Simulation summary

Formula  Space group  System  Method  VBM depth below vacuum [eV]
Ge7Si9  Pm  (001) surface, ending in 4 Ge over 4 Si, from the bulk band edges  hybrid DFT (HSE06)  5.1
ScRhO₃  P2₁/c, No. 14  (010) face, terminated by half a plane of O over O and 2 Rh, from the bulk band edges  DFT (r2SCAN)  5.5
cation-ordered rock-salt trilithium niobate  -  (110) face, terminated by Li₂O₂ over Li₂Nb, from the bulk band edges  DFT (r2SCAN)  6.5
Cd₄OS₃  Pmn2₁, No. 31  (010) face, terminated by Cd₂S₂ over CdO, from the bulk band edges  hybrid DFT (HSE06)  6.8
ordered Hg₀.₅Cd₀.₅S  Pna2₁, No. 33  (110) face, terminated by CdS over HgS, from the bulk band edges  hybrid DFT (HSE06)  6.3
SeS  Fddd  (133) surface, ending in SeS over SeS and SeS, from the bulk band edges  hybrid DFT (HSE06)  5.7
BaGaAlSe₄  P4/nbm, No. 125  (110) face, terminated by half a plane of Ba over Se, from the bulk band edges  hybrid DFT (HSE06)  4.5
W₂MoSe₆  P3m1, No. 156  (0001) face, terminated by Se over W, Se, Se, W, Se and Se, from the bulk band edges  r²SCAN+rVV10  5.1
barium hexafluoronickelate(IV) (BaNiF₆)  R-3m, No. 166  (10-10) face, terminated by F (out of 3 F) over 2 F (out of 3 F) and BaNi, from the bulk band edges  r²SCAN+U  9.5
Na2O2  P-62m  (10-11) surface, ending in half a plane of Na over Na and O, from the bulk band edges  hybrid DFT (HSE06)  3.8
BaSrTiSe4  P21/m  (001) surface, ending in Ba over Se, from the bulk band edges  hybrid DFT (HSE06)  4.2
tricalcium divanadate (Ca₃V₂O₈)  C2/m, No. 12  (001) face, terminated by Ca over 3 O, from the bulk band edges  hybrid DFT (HSE06)  5.2
silicon(IV) selenide (SiSe₂)  P2₁/c, No. 14  (110) face, terminated by Se over Se and SiSe₂, from the bulk band edges  r²SCAN+rVV10  6.4
Cs₃MnF₇  P4/mbm, No. 127  (100) face, terminated by Cs over F, from the bulk band edges  r²SCAN+U  6.1
CdAlSbS  R3m  (11-20) surface, ending in CdAlSbS over CdAlSbS, from the bulk band edges  r²SCAN+rVV10  5.1
Ca₃Ga₂N₄  C2/c, No. 15  (100) face, terminated by half a plane of Ca over CaN, from the bulk band edges  DFT (r2SCAN)  2.1
Ca3CrN3  Cmcm  (110) surface, ending in Ca over N and Ca, from the bulk band edges  hybrid DFT (HSE06)  4.1
LaCuNb2O7Br  P4/mmm  (001) surface, ending in half a plane of CuBr over O, from the bulk band edges  hybrid DFT (HSE06)  7.8
AgInAl₄Te₈  C2, No. 5  (001) face, terminated by half a plane of Te over Te and AgAl, from the bulk band edges  hybrid DFT (HSE06)  6.1
spinel CoRh₂S₄  -  (100) face, terminated by Co over 2 S, from the bulk band edges  hybrid DFT (HSE06)  6.1
calcium tantalum oxynitride (CaTaO₂N)  Pmc2₁, No. 26  (100) face, terminated by CaO over O, from the bulk band edges  hybrid DFT (HSE06)  3.5
SrAgVO4  P21/m  (010) surface, ending in O over SrAgVO2, from the bulk band edges  DFT (r2SCAN)  6.5
half-Heusler YAuSn  -  (110) face, terminated by YAuSn over YAuSn, from the bulk band edges  DFT (r2SCAN)  4.0
ordered Hg₀.₁₂₅Cd₀.₈₇₅Te  F-43m, No. 216  (110) face, terminated by half a plane of Cd₄Te₄ over HgCd₃Te₄, from the bulk band edges  r²SCAN+rVV10  5.6